Within RPA@r2SCAN, TiMoS2Te2 (space group P-6m2) (remark: doubtful: it includes the strain energy of another functional's geometry) is found to have a formation energy from the elements of -0.83 eV atom⁻¹.

CoOBr (space group Pmmn) was studied in HSE (remark: doubtful: it includes the strain energy of another functional's geometry), where its formation energy from the elements equals -0.90 eV atom⁻¹.

boron oxide-II was studied in DFT-LDA (remark: doubtful: it includes the strain energy of another functional's geometry), where its formation energy from the elements equals -2.73 eV atom⁻¹. Experiment gives B2O3 (α (hexagonal), P3121) a formation enthalpy of -1272.8 kJ/mol, or -2.6383 eV/atom (single crystal).

Zn3S2Te (space group P63mc) was studied in AM05, where its formation energy from the elements equals -0.51 eV atom⁻¹.

HfSnPt2Se8 (space group P2/m) was studied in r2SCAN+rVV10, where its formation energy from the elements equals -0.68 eV atom⁻¹.

Y5SeP4 (space group R-3m) was studied in PET-MAD-S 1.6 (machine-learned potential), where its formation energy from the elements equals -1.96 eV atom⁻¹.

ordered CdSnAs0.5Sb1.5 (space group C2) was studied in WC (remark: doubtful: it includes the strain energy of another functional's geometry), where its formation energy from the elements equals -0.01 eV atom⁻¹.

Within r²SCAN, CsSnS3 (space group P-1) is found to have a formation energy from the elements of -0.87 eV atom⁻¹.

Within PET-OMat-S (machine-learned potential), CuAgHgSiSe2Te2 (space group C2) is found to have a formation energy from the elements of -0.18 eV atom⁻¹.

Within GGA-PBEsol, AuInOSe (space group P4mm) is found to have a formation energy from the elements of -0.24 eV atom⁻¹.

Within r²SCAN, Al4CN2O (space group I-42m) is found to have a formation energy from the elements of -1.56 eV atom⁻¹.

Within GGA-PBEsol, Y2ScRu9 (space group R-3m) is found to have a formation energy from the elements of -0.04 eV atom⁻¹.

La3AsS (space group P2_1/m) was studied in DFT-LDA (remark: doubtful: it includes the strain energy of another functional's geometry), where its formation energy from the elements equals -1.45 eV atom⁻¹.

Ta2Pb (space group I4/mmm) was studied in MS-B86bl, where its formation energy from the elements equals 0.30 eV atom⁻¹.

Within PBEsol+D3(BJ), ordered Hg0.75Zn0.25Te (space group Pc) (remark: doubtful: it includes the strain energy of another functional's geometry) is found to have a formation energy from the elements of -0.10 eV atom⁻¹.

Pb3SSe2 (space group P-3m1) was studied in r²SCAN, where its formation energy from the elements equals -0.68 eV atom⁻¹.

brannerite-type ZnV2O6 (space group C2/m) was studied in GGA-PBEsol, where its formation energy from the elements equals -2.19 eV atom⁻¹.

Within r²SCAN, LiTiIrSn (space group F-43m) is found to have a formation energy from the elements of -0.75 eV atom⁻¹.

PbZn6Te7 (space group R3m) was studied in r²SCAN, where its formation energy from the elements equals -0.50 eV atom⁻¹.

Within MS-PBEl, TiSn2VSe3S5 (space group Pm) (remark: doubtful: it includes the strain energy of another functional's geometry) is found to have a formation energy from the elements of -0.59 eV atom⁻¹.

Hf2NiSi3 (space group Fmmm) was studied in GGA-PBEsol, where its formation energy from the elements equals -0.74 eV atom⁻¹.

Within AM05, V2GaSi (space group P6_3/mmc) is found to have a formation energy from the elements of -0.03 eV atom⁻¹.

Zr4Co7Ge6 (space group Im-3m) was studied in MACE-MPA-0 (machine-learned potential), where its formation energy from the elements equals -0.60 eV atom⁻¹.

Within HSE, ZrPt3SSe7 (space group Cm) (remark: doubtful: it includes the strain energy of another functional's geometry) is found to have a formation energy from the elements of -0.72 eV atom⁻¹.

Within optB88-vdW, Nb3Mo5 (space group P4/mmm) (remark: doubtful: it includes the strain energy of another functional's geometry) is found to have a formation energy from the elements of -0.11 eV atom⁻¹.

Within rMS-RPBEl, Sc3RhCo2 (space group I4/mmm) (I4/mmm order with 67% unlike pairs) (remark: doubtful: it includes the strain energy of another functional's geometry) is found to have a formation energy from the elements of -0.54 eV atom⁻¹.

Within DFT-LDA, La6GeBi2 (space group Amm2) (remark: doubtful: it includes the strain energy of another functional's geometry) is found to have a formation energy from the elements of -0.71 eV atom⁻¹.

AuIn5 (space group Cmmm) was studied in optB88-vdW (remark: doubtful: it includes the strain energy of another functional's geometry), where its formation energy from the elements equals 0.01 eV atom⁻¹.

Within r²SCAN, SrPb5Te6 (space group C2/m) is found to have a formation energy from the elements of -0.76 eV atom⁻¹.

SbGaNAs (space group Pmm2) was studied in GGA-PBEsol, where its formation energy from the elements equals 0.19 eV atom⁻¹.

Cs2CaSnO4 (space group P-1) (P-1 ordering) was studied in r²SCAN, where its formation energy from the elements equals -2.03 eV atom⁻¹.

Within TM, Cs2KVI6 (space group Fm-3m) is found to have a formation energy from the elements of -1.34 eV atom⁻¹.